Simulation summary

formula  symmetry  case  method  remark  result
tetragonal Zr2VW3  #123  -  HSE06  -  volume 17 Å³/atom
monoclinic C4H10N4O2  #14  -  r2SCAN+D3(BJ)  -  energy of formation -0.2 eV/atom
monoclinic In3GaNSb3  #6  -  PBEsol  -  energy of formation 0.1 eV/atom
tetragonal MnBeSe2  #115  spins parallel  r2SCAN0  -  net moment 1.2 μB/atom
tetragonal VMo2  #139  -  SevenNet-0 (machine-learned potential)  -  energy of formation -0.1 eV/atom
Cd3HgSe4  Pm  -2.4% biaxial strain in the (100) plane  r2SCAN  -  energy relative to the unstrained cell 9.304 meV/atom; mean in-plane stress, positive in tension -2.044 GPa
hexagonal BaFe4O7  #176  +2.25% uniaxial strain along [1-100], other dimensions held  HSE06  not the ground state  calculated band gap 2.5 eV
orthorhombic Nb6Cr2Sn  #44  -1.5% biaxial strain in the (001) plane  PBEsol  -  volume 16 Å³/atom
trigonal Ag2Mn2TiSe6  #162  -  HSE06  -  net moment 0.7 μB/atom
monoclinic KAsH4  #5  on the lattice of RbAsH4  DD-r2SCANH  -  calculated band gap 3.7 eV
trigonal TaMo3S7Te  #156  -  rev-vdW-DF2  -  density of states within about 0.4 eV of the Fermi level 0.253 states/eV per atom
trigonal Fe5Sn  #164  -1.5% biaxial strain in the (0001) plane  r2SCAN  -  density of states within about 0.2 eV of the Fermi level 0.548 states/eV per atom; spin polarisation near the Fermi level -36.79 %; largest spin moment on one atom 2.836 μB; energy relative to the unstrained cell 7.328 meV/atom; mean in-plane stress, positive in tension -5.547 GPa